HfO2, struck O lattice atom, monoclinic baddeleyite lattice (a < b < c, β = 99°), recoil atom with 4-fold Hf coordination, simulation box of 192 atoms at 0 K, initial velocity roughly 3° from [010] and 48° from the vector to a bonded neighbor, along a line passing 0.4 Å from the O atom 2.7 Å in front; r²SCAN molecular dynamics (remark: may be off, as a trajectory didn't conserve energy well); peak displacement of the struck atom (24.8 eV recoil): 2.67 Å